First-principles data

SrCa2Ga4O9 (space group R32) by PBEsol -> calculated band gap 2.56 eV
GaAl₄N₂P₃ (space group R3m), -1.6% biaxial strain in the (10-10) plane by HSE06 -> calculated band gap 0.49 eV
GaAl3N2As2 (space group Cm), -1.5% biaxial strain in the (010) plane by HSE06 -> calculated band gap 0.70 eV
LiLuNiPb (space group F4̄3m), +0.5% biaxial strain in the (001) plane by MS-B86bl -> calculated band gap 0.30 eV